First-principles data

Q: What does AM05 give for Nb2V2N5 (space group Cm) (remark: doubtful: it includes the strain energy of another functional's geometry)?
A: The excess enthalpy over a mechanical mixture of I4/m Nb4N5 and I4/m V4N5 is 39.53 meV per atom.

Q: What does BEEF-vdW give for v_C[0] in C2N3Zr5 (space group I4/mmm) (supercell of 50 atoms)?
A: The density of electronic states g(E) within roughly 0.4 eV on either side of the Fermi level is 0.272 states/eV per atom.

Q: What does r²SCAN+SOC give for a (110) slab of Ga4PtY (space group Cmcm) (8.1 Å thick)?
A: The work function φ is 3.85 eV.

Task: estimate the PET-OMAD-S (machine-learned potential) result for v_La[0] (site 2 of 2) in Ge2La3Pt4 (space group C2/m) (27 atoms per supercell, pure elements as reference).
Answer: defect formation energy 4.10 eV

Experimentally, Ni (Fm-3m) has a mean surface energy of 1.82 J/m².
Q: What does r²SCAN give for a (110) slab of face-centered cubic Ni (4.9 Å thick) (remark: doubtful: it includes the strain energy of another functional's geometry)?
A: The surface energy γ is 2.55 J/m².

Q: What does GGA-PBEsol give for v_Ag[0] in Ag2Mg4PdSn (space group R-3m) (32 atoms per supercell, pure elements as reference)?
A: The defect formation energy is 0.47 eV.

Task: estimate the PET-OMat-S+D3(BJ) (machine-learned potential) result for a (010) slab of Ba4Bi2S (space group C2/m) (9.6 Å thick).
Answer: surface energy γ 0.62 J/m²

Task: estimate the rev-vdW-DF2 result for a (101) slab of AuRbS2 (space group P4/mbm) (14.5 Å thick).
Answer: electron affinity 3.43 eV

Q: What does r²SCAN+D4 give for the (11-20) surface of In2Al2NP3 (space group P3m1) (9.6 Å film)?
A: The theoretical minimum vertical band gap is 1.124 eV.

Task: estimate the GGA-PBEsol result for the (001) surface of Cs2Po5 (space group C2/m) (10.6 Å film).
Answer: surface energy γ 0.19 J/m²

Q: What does rMS-RPBEl give for Co_Ni in NiV (space group P4/nmm) (1 of 16 replaced)?
A: The density of electronic states g(E) within roughly 0.4 eV on either side of the Fermi level is 0.873 states/eV per atom.

Q: What does HSE give for a neutral Se-on-As antisite in Sc6As2Te3Se (space group C2/m) (36-atom cell)?
A: The density of electronic states g(E) within roughly 0.4 eV on either side of the Fermi level is 0.398 states/eV per atom.

Task: estimate the vdW-DF2 result for Mg_Ba[0] (13-fold site) in Ba4InMg (space group P4/mmm) (24 atoms per supercell, pure elements as reference) (remark: doubtful: it includes the strain energy of another functional's geometry).
Answer: defect formation energy 0.73 eV

Task: estimate the r²SCAN result for v_P[0] in P3Sc7 (space group P63mc) (supercell of 40 atoms).
Answer: density of electronic states g(E) within roughly 0.4 eV on either side of the Fermi level 0.929 states/eV per atom

Q: What does r²SCAN give for v_Pd[0] (site 2 of 7) in BiPd14Pt (space group Amm2) (supercell of 32 atoms)?
A: The average outward relaxation of the first-neighbor shell around the defect is -0.045 Å and the maximum atomic displacement in the host lattice is 0.072 Å.

Q: What does r²SCAN give for CuO4Ru (space group P21/c)?
A: The density of electronic states g(E) within roughly 0.4 eV on either side of the Fermi level is 0.613 states/eV per atom.

Q: What does r²SCAN give for Hf_Ti (13-fold site) in CoRh3Ti4 (space group P4/mmm) (1 of 16 replaced) (remark: doubtful)?
A: The M_tot per cell is 1.988 μB.

Task: estimate the vdW-DF-C09 result for a (010) slab of IrO8V2W (space group Imm2) (9.9 Å thick).
Answer: density of electronic states g(E) within roughly 0.2 eV on either side of the Fermi level 0.366 states/eV per atom, spin polarization near the Fermi level 94.14 % and largest atomic spin magnetic moment 1.170 μB

Task: estimate the PET-MAD-S 1.6+D3(BJ) (machine-learned potential) result for BiSb3Se4Te2 (space group Cm).
Answer: lowest zone-centre optic mode frequency (negative when imaginary) 36.83 1/cm

Task: estimate the HSE result for K3NbSe2Te2 (space group Fmm2).
Answer: formation energy -1.07 eV/atom

As measured, BFe2 (I4/mcm) has a work function of 3.3 eV.
Task: estimate the HSE result for a (100) slab of BFe2 (space group I4/mcm) (5.0 Å thick) (remark: doubtful).
Answer: work function φ 3.16 eV

Q: What does HSE give for CdHg2Te3 (space group F222) (remark: doubtful: it includes the strain energy of another functional's geometry)?
A: The formation energy is -0.07 eV/atom.

Task: estimate the HSE12 result for a (100) slab of AgFe2Pd8 (space group C2/m) (19.8 Å thick) (remark: doubtful: it includes the strain energy of another functional's geometry).
Answer: surface energy γ 1.65 J/m²

Task: estimate the GGA-PBEsol result for AsS2Y3 (space group Immm).
Answer: atomic volume 21.5 Å³/atom